DFT results

We ran DFT (r2SCAN) on Ca6PdAg2 (Immm) and found that its energy of formation is -0.25 eV/atom.
When RbV2IO8 (C2/m) is calculated with DFT (r2SCAN), the energy of formation is -1.80 eV/atom.